First-principles data

Cl₂ on trimethylsilylated α-cristobalite SiO₂(101) (2.4 OSiMe3 and 2.4 OH per nm²), coverage 0.61 per nm², reacted: split into CH3Cl (with CH3 from the surface, unbound) and Cl (on Si), 1 Cl-Cl bond opened
functional: RPBE-D3//r²SCAN+rVV10
remark: not checked against measurements; one of several forms of this termination; other products may be lower
ΔE_ads, reactive, from the gas phase (exothermic < 0): -2.49 eV

CF₂ on the OH/H-terminated Si₀.₅Ge₀.₅(100) surface (OH on each dimer's Si, H on its Ge, on alternate sides of the row), coverage 0.82 per nm², reacted: its C on 1 Ge and 1 Si, inserted into a surface bond, and in the surface 1 Ge-Si bond opened
functional: HSE06-D3//r²SCAN+rVV10
remark: not checked against measurements; one random arrangement of the alloy; other products may be lower
ΔE_ads, reactive, from the gas phase (exothermic < 0): -2.46 eV

SF₆ on mono-F-terminated Si(100)-(2×1), both dimer atoms carrying one F each, coverage 0.85 per nm², reacted: split into SF4 (unbound) and 2 × F (on Si), 2 S-F bonds opened
functional: rev-vdW-DF2//r²SCAN+rVV10
remark: not checked against measurements; other products may be lower
ΔE_ads, reactive, from the gas phase (exothermic < 0): -4.17 eV

ClF3 adsorbed on bare Mo(110), coverage 0.89 per nm², reacted: split into Cl (on Mo) and 3 × F (on Mo), 3 Cl-F bonds opened
functional: rev-vdW-DF2
remark: the same calculation in r2SCAN+rVV10 missed its lab check
ΔE_ads, reactive, from the gas phase (exothermic < 0): -12.78 eV

H2 adsorbed on Ir(111), with a quarter layer of O in fcc hollows (2×2), coverage 0.98 per nm², reacted: split into 2 × H (on Ir), 1 H-H bond opened
functional: vdW-DF2
remark: not checked against measurements
ΔE_ads, reactive, from the gas phase (exothermic < 0): -0.11 eV

ClF₃ on fluorinated wurtzite ZnO(101̄0) with 11.9 F/nm², coverage 0.75 per nm², reacted: split into F2Cl (on O and Zn) and F (on Zn), 1 Cl-F bond opened
functional: rev-vdW-DF2//r²SCAN+rVV10
remark: not checked against measurements; the surface is metastable, as it has a lower form; other products may be lower
ΔE_ads, reactive, from the gas phase (exothermic < 0): -1.17 eV

acetic acid adsorbed on bare monoclinic HfO2(-111), coverage 0.76 per nm², reacted: split into C2H3O2 (on Hf) and H (on O), 1 O-H bond opened
functional: ωB97M-V//r²SCAN+rVV10
remark: other products may be lower
ΔE_ads, reactive, from the gas phase (exothermic < 0): -3.10 eV

BuNH2 adsorbed on TiN(111), with a full layer of O in the places of the next N, and H on one O in three, coverage 1.08 per nm², reacted: C4H12N (with H from the surface, unbound)
functional: r²SCAN+rVV10
remark: not checked against measurements; an idealized termination; other products may be lower
ΔE_ads, reactive, from the gas phase (exothermic < 0): -1.22 eV

TiCl4 adsorbed on bare bixbyite In2O3(111), coverage 0.56 per nm², reacted: split into TiCl3 (on In and O) and Cl (on In), 1 Ti-Cl bond opened
functional: ωB97M-V//r²SCAN+rVV10
remark: not checked against measurements; other products may be lower
ΔE_ads, reactive, from the gas phase (exothermic < 0): -3.35 eV

MeOH adsorbate on a clean GaN(101̄0) surface, coverage 1.01 per nm², reacted: split into CH3O (on Ga) and H (on N), 1 O-H bond opened
functional: HSE06-D3//r²SCAN+rVV10
remark: not checked against measurements; other products may be lower
ΔE_ads, reactive, from the gas phase (exothermic < 0): -2.42 eV

HfCp2Me2 adsorbed on Ru(0001), with a quarter layer of O in hcp hollows (2×2), coverage 0.99 per nm², reacted: split into HfC11H13 (on O) and CH3 (on Ru), 1 Hf-C bond opened
functional: vdW-DF2
remark: not checked against measurements; other products may be lower
ΔE_ads, reactive, from the gas phase (exothermic < 0): -1.80 eV

adsorbed B₂H₆ on amorphous InGaZnO₄ at an OH coverage of 6.9 groups per nm², coverage 0.86 per nm², reacted: split into B2H5 (on O) and H (on Ga), 1 B-H bond opened
functional: RPBE-D3//r²SCAN+rVV10
remark: not checked against measurements; one small patch, and a learned potential made the glass; the surface is metastable, as it has a lower form; other products may be lower
ΔE_ads, reactive, from the gas phase (exothermic < 0): -1.49 eV

EtSH adsorbed on bare β-Si3N4(0001), coverage 0.67 per nm², reacted: split into C2H5S (on N and Si) and H (on Si), 1 S-H bond opened
functional: ωB97M-V//r²SCAN+rVV10
remark: not checked against measurements; the surface is metastable, as it has a lower form; other products may be lower
ΔE_ads, reactive, from the gas phase (exothermic < 0): -3.30 eV

SiMe3Cl adsorbed on amorphous Al2O3 with 7.2 OH per nm², coverage 0.90 per nm², reacted: split into SiC3H9 (on O) and Cl (unbound), 1 Si-Cl bond opened
functional: r²SCAN+rVV10
remark: not checked against measurements; one small patch, and a learned potential made the glass; the surface is metastable, as it has a lower form; other products may be lower
ΔE_ads, reactive, from the gas phase (exothermic < 0): -1.61 eV

SiBr₄ on unpassivated RuAl(110), coverage 1.00 per nm², reacted: split into SiBr (on Ru), 2 × Br (on Al and Ru) and Br (on Ru), 3 Br-Si bonds opened
functional: vdW-DF2
remark: the same calculation in r2SCAN+rVV10 missed its lab check; other products may be lower
ΔE_ads, reactive, from the gas phase (exothermic < 0): -3.31 eV

PhSH adsorbed on bare RuO2(110), coverage 0.85 per nm², reacted: split into C6H5S (on Ru) and H (on O), 1 S-H bond opened
functional: rev-vdW-DF2
remark: the same calculation in r2SCAN+rVV10 missed its lab check; other products may be lower
ΔE_ads, reactive, from the gas phase (exothermic < 0): -2.83 eV

bare m-ZrO₂(1̄11) with adsorbed WCl₆, coverage 0.75 per nm², reacted: split into WCl5 (on O and Zr) and Cl (on Zr), 1 W-Cl bond opened
functional: HSE06-D3//r²SCAN+rVV10
remark: not checked against measurements; other products may be lower
ΔE_ads, reactive, from the gas phase (exothermic < 0): -3.84 eV

HF adsorbed on bare AlN(10-10), coverage 1.08 per nm², reacted: split into F (on Al) and H (on N), 1 F-H bond opened
functional: ωB97M-V//r²SCAN+rVV10
remark: not checked against measurements
ΔE_ads, reactive, from the gas phase (exothermic < 0): -3.62 eV